When the Y_Si defect in 4H-silicon carbide (4H polytype, charge 0, spin 1/2, on the quasi-cubic site of Si, about Cs symmetry, nucleus: C with 4 Si at 1.86 to 1.89 Å, 2.91 Å from the atom with the most spin, mean of 2 alike) is calculated with PBEsol on HSE06 geometries, the A_iso(¹³C) is 2.65 MHz, the ¹³C anisotropic hyperfine parameter b (A∥ = a + 2b) is 1.82 MHz and the site spin magnetisation (Voronoi-cell integration) is 0.014 electrons.
When a nearest-neighbor V_C–B_C pair in diamond (carbon) (charge -1, spin 1, about C3v symmetry, nucleus: C with 4 C at 1.50 to 1.55 Å, 1.5 Å from the atom with the most spin, mean of 6 alike) is calculated with r2SCAN on HSE06 geometries (remark: in a test radical the isotropic part was over 25% off the all-electron value), the A_iso(¹³C) is -7.19 MHz and the ¹³C anisotropic hyperfine parameter b (A∥ = a + 2b) is 1.08 MHz.